Relaxed structures from a DFT study of a Ge vacancy near the interface of HfO2/SiO2 on Si0.5Ge0.5(001) strained to Si

They can include metastable forms and reference structures, such as a clean host or a free molecule. Learned potentials proposed many of the starting structures, and made any amorphous part.

A periodic cell (Ge39H4Hf33O130Si82, charge +2), relaxed in r2SCAN:
288
Lattice="10.8885 0 0 0 10.8885 0 1.0953 -0.3708 38.3968" pbc="T T T"
O 2.758 2.747 0.065
O 8.226 8.123 0.111
Si 9.389 9.255 0.127
Si 3.957 3.846 0.155
Si 1.889 7.029 0.219
Si 3.941 9.44 0.235
Si 1.509 1.727 0.257
Si 7.137 6.945 0.331
Si 7.401 1.792 0.415
Si 9.027 3.616 0.444
Si 2.733 0.083 1.528
Si 0.114 8.08 1.456
Ge 5.512 8.21 1.533
Si 8.38 0.025 1.579
Si 5.553 2.723 1.559
Si 2.929 5.468 1.591
Ge 10.864 2.781 1.684
Si 8.207 5.393 1.717
Si 4.145 1.377 2.932
Ge 1.425 9.505 2.897
Ge 6.909 9.592 2.946
Ge 1.444 4.187 2.981
Ge 4.203 6.842 3.022
Si 9.658 6.784 2.953
Ge 9.638 1.313 3.11
Ge 6.803 4.077 3.082
Si 2.791 2.736 4.343
Si 8.266 8.16 4.33
Si 5.473 0.012 4.37
Si 10.941 5.471 4.434
Si 2.807 8.214 4.4
Si 8.241 2.724 4.461
Ge 5.496 5.476 4.532
Ge 0.13 10.827 4.489
Ge 6.859 1.338 5.788
Ge 1.465 1.415 5.834
Ge 4.041 4.096 5.835
Si 9.595 4.097 5.819
Ge 1.445 6.829 5.782
Ge 6.933 6.867 5.846
Ge 9.546 9.499 5.825
Si 4.155 9.55 5.8
Si 2.814 0.018 7.212
Ge 5.502 2.749 7.222
Si 10.9 2.731 7.248
Si 8.261 5.444 7.239
Si 5.485 8.185 7.237
Si 8.217 0.008 7.257
Si 2.74 5.491 7.284
Ge 10.943 8.146 7.269
Ge 4.127 1.392 8.62
Si 9.526 1.389 8.647
Ge 6.869 4.126 8.648
Si 4.149 6.807 8.632
Ge 1.429 9.572 8.624
Ge 1.349 4.121 8.66
Ge 9.553 6.799 8.697
Ge 6.887 9.505 8.65
Si 10.849 -0.017 10.001
Si 2.823 2.828 10.015
Si 2.801 8.18 9.996
Ge 5.542 0.059 10.059
Si 8.146 2.712 10.089
Si 5.473 5.452 10.067
Ge 10.843 5.426 10.228
Si 8.218 8.151 10.152
Ge 1.415 1.383 11.211
Ge 4.168 9.536 11.387
Si 4.219 4.051 11.479
Ge 6.848 6.752 11.541
Ge 1.441 6.895 11.46
Si 9.536 9.562 11.507
Ge 6.731 1.484 11.595
Ge 9.282 4.108 11.644
Si 2.797 0.1 12.635
Ge 10.935 2.68 12.679
Si 2.938 5.556 12.754
Si 8.083 -0.016 12.887
Si 10.911 8.201 12.892
Ge 5.558 8.26 12.932
Si 5.552 2.956 13.138
Si 7.852 5.401 13.305
Ge 1.469 4.174 13.902
Ge 9.658 1.188 14.112
Ge 1.639 9.541 14.053
Si 4.03 1.332 14.162
Si 9.574 6.802 14.235
Ge 4.224 6.815 14.356
Ge 6.938 9.584 14.54
Si 2.365 2.573 15.333
Si 6.165 5.767 15.334
Si 10.997 5.346 15.39
Si 0.454 0.105 15.465
Si 4.936 10.496 15.544
Si 3.287 8.717 15.563
O 0.863 1.782 15.928
Si 8.287 7.923 15.855
Si 9.991 2.489 15.973
O 10.192 4.079 16.145
O 7.036 6.908 16.122
H 0.983 6.047 16.356
O 2.962 3.258 16.645
O 5.576 4.952 16.612
H 5.166 0.084 16.938
O 11.313 10.309 16.937
O 2.501 8.608 17.011
O 9.117 1.895 17.181
O 9.016 8.095 17.311
O 7.065 3.442 17.885
Si 1.383 9.391 17.913
Si 5.795 4.431 18.147
Si 2.845 3.38 18.258
O 10.275 5.962 18.334
Si 8.367 2.656 18.437
O 1.417 4.141 18.542
O 4.288 4.027 18.644
Si 9.903 7.527 18.573
O 11.295 8.343 18.631
O 2.858 1.906 18.881
O 9.607 3.531 19.018
O 2.154 10.295 18.989
Si 10.832 4.627 19.109
O 7.675 1.598 19.41
O 6.307 5.375 19.369
Si 2.248 0.781 19.862
O 9.09 7.728 19.971
O 0.738 1.292 20.191
O 6.819 10.097 20.29
Si 7.72 0.532 20.624
O 9.319 0.228 20.74
O 10.994 4.947 20.66
Si 6.543 5.168 20.981
O 3.113 0.575 21.19
Si 10.561 1.035 21.363
O 7.971 4.528 21.374
O 5.381 4.203 21.619
O 6.496 6.663 21.639
Si 9.294 7.994 21.569
Hf 6.099 8.81 21.605
O 3.338 5.757 21.939
O 10.449 8.972 21.925
O 7.275 1.162 22.024
O 10.172 2.425 22.18
Hf 9.846 4.471 22.155
O 4.25 8.226 22.152
O 2.999 3.127 22.431
Si 4.012 4.371 22.449
O 9.432 6.583 22.404
O 1.652 7.714 22.433
O 7.94 8.556 22.375
O 11.221 0.294 22.639
Si 3.112 7.186 22.652
O 5.497 10.277 22.89
Hf 3.28 1.045 23.119
Hf 0.81 9.235 23.437
O 11.407 4.814 23.473
Hf 7.663 6.613 23.594
O 2.704 9.954 23.596
Hf 6.693 0.82 23.888
O 5.034 1.958 23.904
O 1.718 1.843 24.043
O 3.958 4.603 24.112
O 6.568 4.995 24.102
O 8.967 4.836 24.224
Hf 10.557 1.55 24.262
O 8.529 1.974 24.333
O 3.437 7.205 24.331
O 5.966 7.592 24.278
Hf 4.533 9.183 24.424
Hf 1.973 3.845 24.489
Hf 10.515 6.027 25.036
O 11.548 7.823 24.96
O 10.74 10.612 25.033
O 8.787 7.41 25.073
O 6.303 10.118 25.222
Hf 7.606 3.595 25.309
Hf 5.132 5.916 25.271
O 3.808 0.352 25.365
O 11.103 3.071 25.566
O 1.467 5.479 25.784
O 6.689 1.652 25.876
Hf 4.644 2.195 26.053
O 2.825 3.022 26.213
O 5.687 4.009 26.214
Hf 2.244 7.313 26.314
O 3.801 8.769 26.325
O 6.766 6.275 26.622
O 3.848 6.014 26.801
O 8.693 9.752 26.819
O 9.864 5.984 26.907
Hf 8.375 7.57 27.077
Hf 10.606 10.422 27.089
Hf 6.912 10.626 27.085
O 1.542 0.776 27.156
O 8.077 3.75 27.21
O 1.36 9.115 27.171
Hf 3.102 10.468 27.204
O 10.005 1.452 27.345
Hf 1.015 2.712 27.461
O 4.776 0.871 27.672
O 6.586 8.8 27.881
Hf 6.578 4.904 28.178
O 10.051 7.924 28.326
O 2.024 6.897 28.375
O 7.346 1.114 28.52
O 10.464 3.908 28.517
O 2.312 3.775 28.633
Hf 8.949 2.489 28.686
O 4.978 3.638 28.722
Hf 3.447 5.459 28.788
O 8.091 6.16 28.841
Hf 10.022 5.848 29.053
O 5.291 6.368 29.154
O 2.84 9.71 29.17
O 10.689 10.323 29.174
Hf 0.903 8.503 29.281
Hf 5.665 1.867 29.51
O 0.981 1.855 29.661
O 7.354 3.454 29.711
Hf 5.827 8.307 29.696
O 5.472 10.465 29.974
O 3.794 1.499 30.214
O 11.13 6.932 30.431
Hf 2.411 2.955 30.509
O 9.335 1.875 30.59
O 2.973 5.106 30.685
O 7.433 8.174 30.689
Hf 3.668 10.352 30.821
Hf 10.95 0.48 30.888
O 9.576 4.661 31.051
O 4.459 8.455 31.206
O 0.972 9.355 31.196
O 5.897 2.504 31.559
Hf 7.975 3.235 31.695
O 1.996 0.856 31.912
O 1.102 3.694 31.954
Si 10.62 4.502 32.262
Si 7.752 8.39 32.255
O 3.538 3.374 32.388
O 7.118 4.913 32.4
Hf 11.201 7.864 32.438
O 9.211 7.83 32.535
O 9.927 0.077 32.589
O 2.43 7.215 32.575
O 7.502 9.94 32.623
Hf 2.554 5.184 32.746
Si 4.871 2.6 32.825
O 7.854 1.701 32.948
O 11.272 5.811 32.936
O 3.265 9.836 33.014
O 6.54 7.579 33.078
Si 8.452 0.235 33.222
O 4.302 1.125 33.231
O 4.755 5.935 33.249
Si 2.792 0.472 33.297
Hf 4.097 7.949 33.257
O 9.806 3.576 33.368
Si 6.403 5.927 33.396
O 5.451 3.328 34.176
O 11.219 8.704 34.258
O 1.949 0.768 34.614
O 2.459 5.184 34.726
O 7.194 5.822 34.829
O 8.291 0.057 34.856
Si 9.999 3.424 35.019
O 3.452 7.603 35.138
O 11.514 2.869 35.405
O 8.802 2.508 35.581
O 9.662 4.901 35.579
O 9.271 7.449 35.594
Si 1.959 1.938 35.735
O 3.492 2.521 35.683
Si 5.114 2.786 35.683
Si 2.464 6.442 35.728
Si 10.773 8.117 35.674
Si 7.817 1.238 35.841
O 6.204 1.566 35.831
Si 8.503 6.034 35.766
O 11.853 6.979 36.073
O 5.421 3.766 36.971
O 10.791 9.188 36.95
O 1.84 1.233 37.206
O 2.872 5.861 37.215
O 7.887 5.93 37.283
O 8.117 0.775 37.365
H 5.63 9.631 37.392
H 10.608 3.697 37.525
O 3.91 7.951 38.254

A periodic cell (Ge39H4Hf33O130Si82, charge +2), relaxed in r2SCAN:
288
Lattice="10.8885 0 0 0 10.8885 0 1.0953 -0.3708 38.3968" pbc="T T T"
O 2.819 2.706 0.076
O 8.29 8.077 0.128
Si 9.438 9.225 0.132
Si 4.009 3.816 0.155
Si 1.946 7.005 0.212
Si 1.56 1.697 0.258
Si 7.185 6.912 0.337
Si 4.011 9.407 0.25
Si 7.452 1.759 0.411
Si 9.086 3.577 0.449
Si 2.793 0.049 1.538
Si 0.175 8.052 1.463
Si 8.431 -0.009 1.588
Si 5.613 2.692 1.568
Si 2.979 5.435 1.595
Ge 5.573 8.174 1.56
Ge 10.919 2.743 1.701
Si 8.263 5.352 1.72
Si 4.217 1.336 2.939
Ge 1.495 9.463 2.91
Ge 1.512 4.143 2.992
Si 9.724 6.739 2.952
Ge 4.262 6.795 3.036
Ge 6.979 9.551 2.965
Ge 9.701 1.265 3.123
Ge 6.875 4.029 3.098
Si 8.34 8.11 4.339
Si 5.544 -0.031 4.387
Si 2.867 2.692 4.352
Si 11.006 5.428 4.443
Si 2.874 8.17 4.424
Si 8.31 2.673 4.487
Ge 5.563 5.428 4.549
Ge 0.2 10.781 4.508
Ge 6.938 1.272 5.82
Ge 1.563 1.358 5.847
Si 9.678 4.045 5.835
Ge 1.515 6.774 5.803
Ge 9.626 9.434 5.838
Si 4.235 9.503 5.822
Ge 4.117 4.04 5.857
Ge 7.01 6.816 5.86
Si 2.903 -0.036 7.245
Ge 5.569 2.681 7.249
Si 11.005 2.677 7.247
Si 8.342 5.394 7.25
Si 2.816 5.438 7.308
Si 5.567 8.136 7.252
Ge 11.021 8.095 7.304
Si 8.303 10.815 7.286
Si 9.661 1.307 8.63
Ge 6.956 4.056 8.648
Si 4.227 6.767 8.649
Ge 4.214 1.327 8.681
Ge 1.443 4.053 8.691
Ge 9.631 6.739 8.724
Ge 6.972 9.415 8.702
Ge 1.526 9.51 8.662
Si 10.955 -0.078 10.042
Si 8.294 2.642 10.031
Ge 5.629 -0.03 10.113
Si 2.893 2.755 10.082
Si 5.559 5.394 10.054
Si 2.883 8.114 10.052
Ge 10.929 5.369 10.247
Si 8.297 8.043 10.228
Ge 1.501 1.31 11.315
Ge 6.97 1.368 11.54
Si 4.296 4.046 11.488
Ge 1.515 6.816 11.506
Ge 4.263 9.448 11.469
Si 9.642 9.486 11.525
Ge 9.374 4.025 11.635
Ge 6.941 6.551 11.642
Si 2.937 0.08 12.771
Ge 11.002 2.63 12.798
Si 2.983 5.479 12.848
Si 10.938 8.088 12.92
Si 8.308 -0.04 12.967
Si 5.813 2.931 12.963
Ge 5.674 8.136 13.014
Si 7.666 4.791 13.673
Ge 1.537 4.089 14.033
Ge 1.565 9.552 14.081
Si 4.345 1.404 14.166
Si 9.516 6.675 14.2
Ge 9.703 1.305 14.348
Ge 4.207 6.839 14.442
Ge 7.044 9.535 14.53
Si 2.66 2.522 15.373
Si 8.744 3.243 15.427
Si 10.971 5.323 15.405
Si 0.553 0.191 15.594
Si 6.08 5.777 15.577
Si 3.268 8.806 15.6
Si 5.065 10.487 15.552
O 1.619 1.376 15.903
Si 8.329 7.878 15.852
O 9.966 4.146 16.029
O 7.046 6.915 16.209
H 0.901 5.977 16.448
O 7.865 2.695 16.675
O 3.086 3.355 16.683
O 5.53 4.986 16.874
H 5.321 0.037 16.953
O 11.238 10.287 16.995
O 2.529 8.699 17.065
O 9.019 8.167 17.303
Si 1.34 9.399 17.959
Si 2.625 3.459 18.24
Si 7.865 2.748 18.323
O 1.097 4.032 18.326
O 10.066 5.949 18.282
Si 5.406 4.611 18.458
Si 9.857 7.534 18.562
O 11.306 8.26 18.623
O 6.423 3.382 18.691
O 9.268 3.48 18.727
O 3.841 4.375 18.835
O 2.755 1.99 18.875
Si 10.53 4.519 18.931
O 7.733 1.316 19.03
O 2.057 10.33 19.049
O 5.999 5.69 19.516
Si 2.151 0.856 19.852
O 9.055 7.768 19.963
O 0.638 1.358 20.181
O 6.767 10.062 20.218
Si 7.642 0.537 20.462
O 10.756 4.752 20.496
O 9.224 0.264 20.766
Si 6.447 5.258 21.043
O 3.031 0.667 21.174
O 7.891 4.595 21.314
Si 10.471 1.08 21.356
Si 9.252 8.039 21.559
Hf 6.066 8.838 21.581
O 5.33 4.233 21.664
O 7.114 1.267 21.804
O 6.448 6.713 21.775
O 3.3 5.81 21.944
O 10.42 9.006 21.904
Hf 9.758 4.503 22.129
O 10.091 2.461 22.188
O 4.218 8.275 22.178
O 2.91 3.199 22.447
O 9.382 6.622 22.391
O 1.614 7.757 22.43
O 7.908 8.619 22.368
Si 3.95 4.421 22.464
O 11.156 0.339 22.623
Si 3.074 7.235 22.659
O 5.472 10.32 22.829
Hf 3.203 1.094 23.096
O 11.345 4.86 23.426
Hf 0.767 9.284 23.423
Hf 7.626 6.674 23.628
O 2.661 10.005 23.571
Hf 6.646 0.914 23.742
O 4.968 2.005 23.843
O 1.649 1.881 24.034
O 3.908 4.648 24.124
O 6.522 5.043 24.107
Hf 10.498 1.592 24.248
O 8.912 4.894 24.23
O 8.461 2.024 24.251
O 3.402 7.25 24.333
O 5.936 7.652 24.336
Hf 4.511 9.243 24.398
Hf 1.91 3.891 24.459
O 11.517 7.872 24.948
O 10.7 -0.234 25.018
Hf 10.481 6.074 25.017
O 8.78 7.48 25.079
O 6.288 10.214 25.134
O 3.772 0.394 25.34
Hf 7.555 3.64 25.302
Hf 5.092 5.963 25.277
O 11.047 3.126 25.547
O 6.639 1.717 25.798
O 1.433 5.528 25.75
Hf 4.602 2.239 26.002
O 2.777 3.062 26.183
O 5.642 4.054 26.225
Hf 2.213 7.363 26.295
O 3.773 8.824 26.302
O 6.752 6.31 26.62
O 3.81 6.065 26.8
O 8.67 9.795 26.797
O 9.842 6.026 26.896
Hf 6.893 -0.205 27.004
O 1.514 0.819 27.142
Hf 8.353 7.616 27.073
Hf 10.584 10.46 27.071
O 8.043 3.784 27.2
O 1.337 9.159 27.158
Hf 3.081 10.517 27.189
O 9.977 1.49 27.315
Hf 0.989 2.757 27.434
O 4.744 0.937 27.638
O 6.548 8.871 27.839
Hf 6.556 4.947 28.182
O 10.026 7.967 28.318
O 1.988 6.935 28.36
O 7.31 1.162 28.459
O 10.436 3.94 28.5
O 2.286 3.822 28.611
Hf 8.923 2.52 28.664
O 4.95 3.703 28.754
Hf 3.427 5.506 28.78
O 8.076 6.193 28.844
Hf 10.006 5.883 29.035
O 5.269 6.429 29.136
O 2.827 9.746 29.152
O 10.673 10.363 29.16
Hf 0.883 8.539 29.265
Hf 5.643 1.902 29.485
O 0.965 1.896 29.653
O 7.338 3.482 29.7
Hf 5.813 8.37 29.667
O 5.45 10.517 29.958
O 3.773 1.533 30.195
O 11.11 6.966 30.419
Hf 2.402 2.997 30.484
O 9.308 1.889 30.567
O 2.946 5.149 30.674
O 7.419 8.227 30.663
Hf 3.646 10.389 30.808
Hf 10.939 0.514 30.871
O 9.573 4.67 31.056
O 4.457 8.498 31.192
O 0.968 9.385 31.181
O 5.898 2.509 31.548
Hf 7.968 3.251 31.68
O 1.989 0.877 31.906
O 1.106 3.714 31.953
Si 7.747 8.425 32.23
Si 10.622 4.517 32.264
O 3.552 3.41 32.362
O 7.119 4.928 32.398
Hf 11.197 7.887 32.42
O 9.207 7.868 32.511
O 9.928 0.102 32.576
O 2.43 7.239 32.564
O 7.496 9.972 32.611
Hf 2.555 5.208 32.735
Si 4.871 2.62 32.811
O 11.271 5.835 32.926
O 7.862 1.731 32.955
O 3.257 9.858 33.009
O 6.546 7.603 33.058
Si 8.454 0.26 33.211
O 4.29 1.151 33.221
O 4.762 5.962 33.242
Hf 4.098 7.975 33.238
Si 2.784 0.492 33.288
O 9.828 3.588 33.38
Si 6.41 5.953 33.387
O 5.456 3.334 34.17
O 11.224 8.708 34.254
O 1.953 0.784 34.615
O 2.47 5.194 34.716
O 8.309 0.065 34.846
O 7.205 5.848 34.822
Si 10.019 3.432 35.026
O 3.463 7.618 35.129
O 11.535 2.882 35.425
O 8.831 2.508 35.596
O 9.672 4.905 35.591
O 9.287 7.454 35.601
Si 1.979 1.946 35.742
O 3.512 2.526 35.693
Si 5.136 2.786 35.675
Si 2.485 6.451 35.718
Si 10.791 8.115 35.67
Si 7.841 1.239 35.839
O 6.229 1.569 35.827
Si 8.514 6.041 35.764
O 11.872 6.98 36.073
O 5.453 3.755 36.974
O 10.818 9.179 36.958
O 1.875 1.229 37.213
O 2.903 5.86 37.202
O 7.902 5.929 37.285
O 8.142 0.76 37.362
H 5.711 9.597 37.414
H 10.673 3.662 37.534
O 3.988 7.914 38.263

A periodic cell (Ge39H4Hf33O130Si82, charge +1, net moment 1 μB), relaxed in r2SCAN:
288
Lattice="10.8885 0 0 0 10.8885 0 1.0953 -0.3708 38.3968" pbc="T T T"
O 2.821 2.731 0.04
O 8.285 8.106 0.084
Si 9.44 9.248 0.134
Si 4.013 3.839 0.159
Si 1.948 7.028 0.227
Si 4.013 9.421 0.237
Si 1.567 1.719 0.263
Si 7.187 6.941 0.336
Si 7.461 1.782 0.419
Si 9.093 3.594 0.44
Si 0.176 8.077 1.443
Si 2.8 0.07 1.51
Si 5.62 2.721 1.549
Ge 5.574 8.196 1.541
Si 8.444 0.017 1.577
Si 2.993 5.462 1.584
Ge 10.928 2.766 1.688
Si 8.272 5.38 1.689
Si 4.224 1.36 2.914
Si 9.725 6.761 2.933
Ge 1.502 9.49 2.891
Ge 6.983 9.575 2.948
Ge 1.518 4.171 2.982
Ge 4.278 6.817 3.033
Ge 9.71 1.294 3.119
Ge 6.89 4.063 3.077
Si 2.881 2.717 4.318
Si 8.347 8.134 4.305
Si 5.547 -0.001 4.354
Si 11.01 5.46 4.416
Si 2.881 8.198 4.383
Si 8.315 2.708 4.453
Ge 5.587 5.457 4.523
Ge 0.215 10.808 4.475
Ge 6.932 1.319 5.785
Ge 1.583 1.38 5.815
Ge 4.141 4.06 5.822
Si 9.685 4.074 5.812
Ge 1.516 6.812 5.767
Ge 7.025 6.85 5.841
Si 4.234 9.537 5.786
Ge 9.635 9.458 5.801
Si 2.911 -0.012 7.225
Si 8.312 -0.03 7.2
Ge 5.56 2.696 7.226
Si 11.03 2.701 7.202
Si 8.352 5.424 7.227
Si 2.832 5.469 7.225
Si 5.571 8.186 7.207
Ge 11.037 8.135 7.255
Si 9.687 1.305 8.555
Ge 1.502 4.073 8.619
Ge 6.953 4.078 8.613
Si 4.199 6.819 8.568
Ge 1.529 9.54 8.646
Ge 6.972 9.509 8.627
Ge 4.205 1.347 8.685
Ge 9.657 6.781 8.684
Si 8.329 2.624 9.929
Si 5.509 5.451 9.943
Si 10.971 -0.037 10.023
Si 2.898 8.153 10.026
Ge 5.625 -0.005 10.105
Si 2.873 2.764 10.077
Ge 11.031 5.41 10.124
Si 8.321 8.175 10.093
Ge 1.463 1.349 11.367
Ge 9.556 3.978 11.405
Si 4.268 4.127 11.435
Ge 6.896 6.739 11.36
Ge 7.041 1.379 11.506
Ge 1.555 6.827 11.487
Ge 4.256 9.476 11.486
Si 9.64 9.543 11.509
Si 2.934 0.104 12.745
Si 7.95 5.121 12.735
Si 5.864 3.013 12.792
Si 10.938 8.099 12.842
Ge 10.908 2.614 12.86
Si 2.953 5.47 12.881
Ge 5.658 8.085 12.949
Si 8.316 -0.019 13.013
Ge 1.477 4.071 14.072
Si 9.452 6.622 14.07
Ge 1.542 9.556 14.09
Si 4.372 1.455 14.156
Ge 9.492 1.431 14.53
Ge 4.359 6.668 14.452
Ge 7.009 9.471 14.484
Si 2.661 2.533 15.384
Si 10.773 5.225 15.364
Si 3.281 8.707 15.544
Si 5.042 10.453 15.49
Si 0.488 0.217 15.585
O 7.059 4.177 15.595
Si 6.074 5.497 15.836
Si 8.242 7.764 15.777
O 1.623 1.36 15.857
Si 8.371 3.214 16.005
O 9.716 4.161 16.074
O 7.047 6.741 16.196
H 0.614 6.027 16.373
O 3.093 3.312 16.74
H 5.3 -0.018 16.9
O 2.535 8.669 17.024
O 11.257 10.303 17.006
O 5.175 5.261 17.151
O 9.023 8.043 17.199
Si 1.341 9.35 17.918
Si 7.917 2.743 18.304
Si 2.602 3.342 18.288
O 10.05 5.885 18.343
O 1.089 3.96 18.372
O 6.442 3.413 18.511
Si 9.838 7.482 18.509
O 11.284 8.202 18.545
Si 5.309 4.566 18.595
O 2.682 1.833 18.83
O 9.295 3.43 18.888
O 3.799 4.158 19.041
Si 10.555 4.485 19.006
O 7.677 1.331 19.052
O 2.035 10.197 19.1
O 5.939 5.581 19.678
Si 2.113 0.74 19.863
O 9.042 7.768 19.92
O 0.608 1.262 20.201
O 6.729 10.057 20.237
Si 7.598 0.537 20.476
O 10.815 4.755 20.562
O 9.173 0.251 20.798
O 2.995 0.624 21.198
Si 6.443 5.191 21.175
Si 10.439 1.04 21.381
O 7.893 4.539 21.404
Si 9.256 8.012 21.523
Hf 6.066 8.81 21.597
O 7.069 1.27 21.817
O 5.35 4.147 21.801
O 6.448 6.674 21.852
O 10.444 8.958 21.871
O 3.336 5.772 21.984
O 10.102 2.435 22.21
Hf 9.779 4.481 22.165
O 4.22 8.249 22.204
O 7.921 8.602 22.35
O 9.372 6.601 22.375
O 2.886 3.171 22.501
Si 3.944 4.375 22.532
O 1.621 7.706 22.46
O 11.104 0.292 22.658
Si 3.085 7.199 22.688
O 5.48 10.288 22.847
Hf 3.182 1.06 23.118
Hf 0.756 9.24 23.427
O 11.351 4.846 23.47
O 2.645 9.97 23.59
Hf 7.649 6.67 23.658
Hf 6.636 0.901 23.755
O 4.951 1.977 23.862
O 1.629 1.837 24.062
O 6.534 5.038 24.141
O 3.897 4.612 24.187
Hf 10.485 1.553 24.279
O 8.454 2.008 24.262
O 8.922 4.892 24.262
O 3.415 7.222 24.361
O 5.949 7.645 24.372
Hf 4.513 9.219 24.417
Hf 1.895 3.852 24.501
O 11.527 7.843 24.968
O 10.688 10.614 25.046
Hf 10.49 6.052 25.061
O 8.8 7.479 25.108
O 6.279 10.206 25.154
Hf 7.558 3.626 25.324
Hf 5.101 5.952 25.305
O 3.761 0.372 25.351
O 11.04 3.099 25.576
O 6.637 1.707 25.812
O 1.438 5.501 25.796
Hf 4.601 2.224 26.012
O 2.769 3.025 26.218
O 5.645 4.036 26.25
Hf 2.221 7.343 26.321
O 3.775 8.807 26.322
O 6.757 6.297 26.645
O 3.82 6.053 26.827
O 8.657 9.783 26.824
O 9.839 6.01 26.931
Hf 6.879 -0.216 27.025
Hf 8.352 7.608 27.101
Hf 10.576 10.432 27.097
O 1.502 0.794 27.159
O 8.047 3.774 27.218
O 1.338 9.138 27.177
Hf 3.075 10.501 27.203
O 9.967 1.465 27.334
Hf 0.986 2.732 27.47
O 4.744 0.92 27.645
O 6.536 8.858 27.854
Hf 6.56 4.935 28.207
O 10.027 7.964 28.334
O 2 6.926 28.384
O 7.305 1.153 28.476
O 10.433 3.925 28.52
O 2.283 3.813 28.633
Hf 8.921 2.505 28.682
O 4.949 3.696 28.775
Hf 3.432 5.49 28.805
O 8.074 6.187 28.869
Hf 10.004 5.867 29.065
O 5.275 6.415 29.16
O 2.826 9.74 29.168
O 10.672 10.35 29.183
Hf 0.888 8.527 29.287
Hf 5.641 1.892 29.506
O 0.966 1.884 29.66
O 7.341 3.475 29.714
Hf 5.807 8.361 29.685
O 5.451 10.515 29.975
O 3.769 1.527 30.201
O 11.115 6.953 30.431
Hf 2.399 2.988 30.507
O 9.313 1.884 30.582
O 2.948 5.135 30.693
O 7.42 8.228 30.669
Hf 3.646 10.383 30.826
Hf 10.94 0.504 30.891
O 9.575 4.672 31.059
O 4.45 8.492 31.2
O 0.969 9.376 31.198
O 5.893 2.51 31.555
Hf 7.968 3.248 31.699
O 1.987 0.873 31.913
O 1.099 3.706 31.966
Si 7.747 8.418 32.239
Si 10.617 4.515 32.273
O 3.544 3.397 32.379
O 7.112 4.929 32.393
Hf 11.199 7.882 32.445
O 9.207 7.857 32.511
O 9.922 0.098 32.588
O 2.429 7.23 32.573
O 7.496 9.964 32.621
Si 4.87 2.613 32.824
Hf 2.553 5.2 32.76
O 11.269 5.828 32.939
O 7.851 1.719 32.951
O 3.251 9.851 33.014
O 6.54 7.598 33.058
Si 8.448 0.254 33.227
O 4.294 1.136 33.213
O 4.759 5.956 33.249
Si 2.783 0.488 33.3
Hf 4.094 7.968 33.258
O 9.807 3.588 33.376
Si 6.408 5.948 33.393
O 5.461 3.331 34.172
O 11.221 8.72 34.256
O 1.951 0.783 34.619
O 2.47 5.198 34.73
O 7.208 5.846 34.818
O 8.3 0.067 34.855
Si 10.011 3.434 35.031
O 3.457 7.618 35.132
O 11.531 2.883 35.402
O 8.816 2.512 35.582
O 9.669 4.912 35.58
O 9.285 7.462 35.581
Si 1.977 1.952 35.748
O 3.508 2.535 35.669
Si 5.134 2.794 35.688
Si 2.478 6.454 35.74
Si 10.785 8.13 35.68
O 6.22 1.569 35.827
Si 8.513 6.05 35.77
Si 7.833 1.242 35.855
O 11.862 6.984 36.059
O 10.823 9.199 36.949
O 5.455 3.775 36.964
O 1.876 1.243 37.211
O 2.894 5.871 37.214
O 7.899 5.947 37.28
O 8.146 0.771 37.367
H 5.716 9.604 37.397
H 10.675 3.657 37.516
O 3.984 7.933 38.233
